Calculated properties

Task: estimate the DFT (r2SCAN) result for $\mathrm{Lu_{Y}}$ in MgY$_{2}$Rh$_{4}$P$_{3}$ (C222, #21) (sublattice concentration 1/6).
Answer: density of states within about 0.4 eV of the Fermi energy 0.405 states/eV per atom

Task: estimate the DFT (PBEsol) result for a neutral O vacancy (next to 4 Y) in Y6VO12 (R-3) (38-atom cell).
Answer: density of states within about 0.4 eV of the Fermi energy 0.001 states/eV per atom and highest spin moment of any atom 0.000 μ_B

Task: estimate the DFT (PBEsol) result for $\mathrm{Ge_{C}}$ in Sc$_{2}$C (P$\bar{3}$m1, #164) (doped with 25% germanium).
Answer: density of states within about 0.4 eV of the Fermi energy 0.938 states/eV per atom

Q: What does HISS give for $\mathrm{Sn_{Si}}$ (site 3 of 8) in Si$_{8}$CGe$_{7}$ (Pm, #6) (sublattice concentration 1/16)?
A: The density of states within about 0.4 eV of the Fermi energy is 0.032 states/eV per atom.

Q: What does PBEsol+SOC give for TiTaO$_{4}$ (P2/c, #13)?
A: The density of states within about 0.4 eV of the Fermi energy is 0.422 states/eV per atom, the highest spin moment of any atom is 0.759 μ_B and the magnitude of the largest atomic orbital magnetic moment is 0.021 μ_B.

Q: What does vdW-DF3-opt2 give for neutral $\mathrm{Va_{S}}$ (site 2 of 5) in Hf$_{2}$Zr$_{2}$S$_{5}$Te$_{3}$ (P1, #1) (periodic cell with 24 atoms)?
A: The density of states within about 0.4 eV of the Fermi energy is 0.438 states/eV per atom.

Q: What does DFT (r2SCAN) give for neutral $\mathrm{Va_{Cr}}$ in Cr$_{3}$As (Pm$\bar{3}$n, #223) (periodic cell with 32 atoms) (remark: doubtful)?
A: The density of states within about 0.4 eV of the Fermi energy is 0.732 states/eV per atom, the spin polarization near E$_{F}$ is 2.92 %, the net spin magnetization integrated over the cell is 0.908 μ_B and the highest spin moment of any atom is 2.277 μ_B.

Task: estimate the DFT (r2SCAN) result for Ti$_{6}$NbBi (Amm2, #38).
Answer: density of states within about 0.4 eV of the Fermi energy 1.125 states/eV per atom

Q: What does DFT (r2SCAN) give for neutral $\mathrm{Va_{B}}$ in Zr$_{2}$Co$_{6}$B (Fm$\bar{3}$m, #225) (periodic cell with 36 atoms)?
A: The density of states within about 0.4 eV of the Fermi energy is 0.577 states/eV per atom, the spin polarization near E$_{F}$ is -73.70 %, the net spin magnetization integrated over the cell is 13.88 μ_B and the highest spin moment of any atom is 1.010 μ_B.

Q: What does DFT (PBEsol) give for a neutral Zr-on-Hf antisite in HfZr2CrN4 (I-4m2) (32-atom cell)?
A: The density of states within about 0.4 eV of the Fermi energy is 0.394 states/eV per atom, the spin polarization near E$_{F}$ is 26.21 %, the net spin magnetization integrated over the cell is 11.01 μ_B and the highest spin moment of any atom is 2.513 μ_B.

Q: What does BEEF-vdW give for neutral $\mathrm{Va_{Cs}}$ in CsNi$_{2}$F$_{6}$ (I4$_{1}$/amd, #141) (periodic cell with 36 atoms)?
A: The density of states within about 0.4 eV of the Fermi energy is 0.288 states/eV per atom, the spin polarization near E$_{F}$ is 41.86 %, the net spin magnetization integrated over the cell is 11 μ_B and the highest spin moment of any atom is 1.188 μ_B.

Task: estimate the DFT (r2SCAN) result for $\mathrm{Pd_{Co}}$ (site 2 of 2) in Co$_{4}$PtNi$_{15}$ (P4/mmm, #123) (doped with 25% palladium).
Answer: density of states within about 0.4 eV of the Fermi energy 1.087 states/eV per atom, spin polarization near E$_{F}$ -72.47 %, net spin magnetization integrated over the cell 17.7 μ_B and highest spin moment of any atom 2.084 μ_B

Task: estimate the PBEsol+D3(BJ) result for Ga4PSb3 (R3m).
Answer: density of states within about 0.4 eV of the Fermi energy 0.057 states/eV per atom

Q: What does DFT (PBEsol) give for TiRuSi (Pnma, #62)?
A: The density of states within about 0.4 eV of the Fermi energy is 0.594 states/eV per atom.

Q: What does DFT (PBEsol) give for neutral $\mathrm{Va_{Mn}}$ (site 1 of 3) in Mn$_{5}$Co$_{6}$Ge (Immm, #71) (periodic cell with 24 atoms)?
A: The density of states within about 0.4 eV of the Fermi energy is 0.884 states/eV per atom, the spin polarization near E$_{F}$ is 54.12 %, the net spin magnetization integrated over the cell is 35.29 μ_B and the highest spin moment of any atom is 2.696 μ_B.

Task: estimate the LAK result for neutral $\mathrm{Va_{S}}$ (next to 6 Mg) in MgSnS$_{2}$ (Pmmm, #47) (periodic cell with 24 atoms).
Answer: density of states within about 0.4 eV of the Fermi energy 0.057 states/eV per atom

Task: estimate the MVS result for Ga3Al3N5As (P3m1).
Answer: density of states within about 0.4 eV of the Fermi energy 0.086 states/eV per atom

Task: estimate the r2SCAN+rVV10 result for Hf$_{3}$Zr$_{3}$GeSi$_{2}$ (P$\bar{6}$2m, #189).
Answer: density of states within about 0.4 eV of the Fermi energy 0.563 states/eV per atom

Task: estimate the DFT (r2SCAN) result for W$_{2}$Ni$_{5}$Pt (Fmmm, #69) (close dopant pair).
Answer: density of states within about 0.4 eV of the Fermi energy 0.395 states/eV per atom and defect–defect interaction energy (negative if attractive) 0.287 eV

Q: What does DFT (r2SCAN) give for neutral $\mathrm{Va_{C}}$ in LaRu$_{2}$Zn$_{2}$C (P4/mmm, #123) (periodic cell with 24 atoms)?
A: The density of states within about 0.4 eV of the Fermi energy is 0.637 states/eV per atom.

Q: What does DFT (r2SCAN) give for a neutral Al vacancy (4-fold site) in ScNi2Al3 (P63/mmc) (48-atom cell)?
A: The density of states within about 0.4 eV of the Fermi energy is 0.378 states/eV per atom.

Task: estimate the DFT (PBEsol) result for La2Pd4Ge3Si (P-4m2).
Answer: density of states within about 0.4 eV of the Fermi energy 0.530 states/eV per atom

Task: estimate the HSE06+D3(BJ) result for Zr substituting for Ta in 1T-TaS2 (P-3m1) (11.1% Zr).
Answer: density of states within about 0.4 eV of the Fermi energy 0.323 states/eV per atom

Task: estimate the DFT (PBEsol) result for a neutral Si-on-Co antisite in Co4NiSi5 (P4/m) (30-atom cell).
Answer: density of states within about 0.4 eV of the Fermi energy 0.499 states/eV per atom and highest spin moment of any atom 0.000 μ_B

Q: What does OFR2 give for $\mathrm{Sn_{Si}}$ in Sr$_{3}$Al$_{2}$Si$_{2}$ (Immm, #71) (doped with 25% tin)?
A: The density of states within about 0.4 eV of the Fermi energy is 0.332 states/eV per atom.

Q: What does DFT (PBEsol) give for cubic TlCa<sub>3</sub>N (No. 221)?
A: The density of states within about 0.4 eV of the Fermi energy is 0.688 states/eV per atom.

Task: estimate the DFT (PBEsol) result for Zn substituting for Ge in beta-MoGe2 (I4/mmm) (1 in 18) (remark: doubtful: the average over energy may be far from the value at the Fermi level itself, and can even change the other way).
Answer: density of states within about 0.4 eV of the Fermi energy 0.316 states/eV per atom

Task: estimate the DFT (r2SCAN) result for neutral $\mathrm{H_{i}}$ in Ru$_{2}$CuO$_{6}$ (P4$_{2}$/mnm, #136) (periodic cell with 36 atoms).
Answer: density of states within about 0.4 eV of the Fermi energy 0.565 states/eV per atom

Task: estimate the DFT (PBEsol) result for V$_{3}$InO$_{6}$ (R3, #146).
Answer: density of states within about 0.4 eV of the Fermi energy 0.600 states/eV per atom, spin polarization near E$_{F}$ 96.91 %, highest spin moment of any atom 1.889 μ_B and mixing energy relative to In$_{2}$O$_{3}$ and V$_{2}$O$_{3}$ in the R$\bar{3}$c structure 104.4 meV per atom

Q: What does BEEF-vdW give for MgRh4Zn2In (P4/mmm)?
A: The density of states within about 0.4 eV of the Fermi energy is 0.598 states/eV per atom.

Q: What does r2SCAN+SOC give for $\mathrm{B_{C}}$ in HfZrCN (I$\bar{4}$m2, #119) (sublattice concentration 1/8)?
A: The density of states within about 0.4 eV of the Fermi energy is 0.232 states/eV per atom.

Q: What does r2SCAN+rVV10 give for neutral $\mathrm{Ni_{Au}}$ in ScNi$_{4}$Au (F$\bar{4}$3m, #216) (periodic cell with 24 atoms)?
A: The density of states within about 0.4 eV of the Fermi energy is 0.969 states/eV per atom, the spin polarization near E$_{F}$ is -46.27 %, the net spin magnetization integrated over the cell is 6.147 μ_B and the highest spin moment of any atom is 0.901 μ_B.